Si₃GeC₆ [Cm], -1.5% biaxial strain in the (100) plane
functional: PBEsol
E_strain: 7.048 meV per atom
average in-plane normal stress (+ tensile, − compressive): -7.682 GPa

In₂GaTeSe₂ [P3m1], +0.8% uniaxial strain along [11-20]
functional: r2SCAN+D3(BJ)
E_strain: 0.366 meV per atom
uniaxial tensile stress (negative in compression): 0.488 GPa

Mg₂GeO₄ [Imma], -1% uniaxial strain along [001]
functional: r2SCAN+D3(BJ)
E_strain: 0.630 meV per atom
uniaxial tensile stress (negative in compression): -1.999 GPa

NaAgCdGeSe4 [I-4], +1% uniaxial strain along [100]
functional: r2SCAN
E_strain: 0.208 meV per atom
uniaxial tensile stress (negative in compression): 0.246 GPa